Computed values

Formula  Symmetry  System  Functional  Remark  Result
zircon-type hafnium(IV) silicate  -  P-on-Si substitution paired with a P-on-Si substitution, charge -1, spin 1/2, about C1 symmetry, nucleus: O with 1 P at 1.72 Å and 2 Hf at 2.11 to 2.12 Å, 1.72 Å from the atom with the most spin, the higher in isotropic coupling's size of 2 such  DD-PBE0 on HSE06 geometries  this charge is never the stable one  ¹⁷O A_iso -105 MHz; uniaxial hyperfine constant b of the oxygen-17 nucleus (A∥ = a + 2b) -17.4 MHz; C_Q(¹⁷O) -3.87 MHz; site spin magnetisation (Voronoi-cell integration) 0.115 electrons
2H-aluminium nitride  -  Y-on-Al substitution paired with a missing Al atom, charge -2, spin 1/2, about Cs symmetry, nucleus: Al with 4 N at 1.86 to 1.92 Å, 1.86 Å from the atom with the most spin, mean of 2 alike  r²SCAN on HSE06 geometries  -  e²qQ/h of ²⁷Al 5.06 MHz; site spin magnetisation (Voronoi-cell integration) -0.001 electrons
amorphous In2O3  -  O atom (bonded to 3 In; 2.72 Å from the defect) at interstitial H (charge +1; as a hydroxyl; nearest metals In at 2.6 Å, In at 2.7 Å, In at 2.8 Å, In at 2.9 Å and In at 2.9 Å)  LAK on r²SCAN geometries  such values missed their lab check; a learned potential made the glass  C_Q (e²qQ/h) of ¹⁷O 4.70 MHz
aqueous cleavage of the Si-H bond of Si-H at a corner of a ten-atom cage cut from silicon and capped with H, as on a (111) face (a cluster model of silicon) by water (helped by NH3)  -  3 additional explicit water molecules, 1 M etchant, associative mechanism  r²SCAN-D4/SMD//B3LYP-D4  this method missed its lab check; the change with temperature is unreliable  log10 of the Eyring rate constant per bond (s⁻¹) at 80 °C and 1 M etchant -4.2
α-AlF3(01-12) at its fivefold site  -  ligand transfer F* + BCl3 → Cl* + BFCl2, which hands Cl to a top Al atom (originally bonded to 5 F), 1.92 nm² cell  r²SCAN+rVV10  not checked against measurements; the ligand ends on another atom  E(separated products) − E(most strongly bound state found) 1.23 eV
corundum (aluminum(III) oxide)  -  Nb-on-Al substitution, charge +1, spin 1/2, about C1 symmetry, nucleus: Al with 6 O at 1.84 to 1.99 Å, 3.54 Å from the atom with the most spin  HSE06  the isotropic part lacks core polarization  a_iso(²⁷Al) 19.4 MHz; ²⁷Al dipolar hyperfine coupling b (A_∥ = a_iso + 2b) 1.54 MHz
the reaction SiH4* → SiH3* + H* on Rh(111) precovered with 2.5 Me-amd per nm²  -  1.57 nm² cell, Me-amd: N,N'-dimethylacetamidinate  rev-vdW-DF2  this method missed its lab check on clean surfaces' barriers; a bond is so stretched that an adsorbate may be little more than its pieces; the path may rise further; only an estimate, as no saddle converged  reverse E_a relative to isolated adsorbed products 2.77 eV
3C-carborundum  F-43m  Co-on-C substitution, q = +2, S = 1/2, Co displaced into an interstitial-vacancy-like configuration  HSE06  from a small supercell, whose images affect the defect strongly; rough, as a distortion around the defect is nearly unstable  Co–C bond-stretching force constant k (2 closest C among the neighbours of Co and of its original site) 5.3 eV/Å²; Co–Si bond-stretching force constant k (2 closest Si among the neighbours of Co and of its original site) 11.9 eV/Å²; stretching constant k(Co–Si) for the 3rd nearest Si among atoms neighboring Co or its starting site 10.3 eV/Å²; stretching constant k(Co–C) for the 3rd nearest C among atoms neighboring Co or its starting site 5.3 eV/Å²; Co–Si stretching force constant for the 4th nearest Si among the neighbors of Co and of its initial site -1.9 eV/Å²